According to PET-OMat-S (machine-learned potential), HfZr2Ni4Ge4 [#71] has an E_f of -0.69 eV per atom.